DFT results

[PET-MAD-S 1.6 (machine-learned potential)] tetragonal SrAg2GaGe (I4mm), point defect Ge_i⁰, relative to the pure elements, supercell of 25 atoms: formation energy E_f = 2.19 eV
[PBEsol] (11-20) hexagonal gadox surface (P-3m1), 7.6 Å thick: total magnetic moment per atom = 2.80 Bohr magnetons per atom
[rVV10] tetragonal CuGa3P2Te2 (P-4m2): computed bandgap energy = 0.20 eV
[SCAN] L12 Pt3Ag: D(E) averaged from about 0.4 eV below to about 0.4 eV above E_F = 0.763 states/eV per atom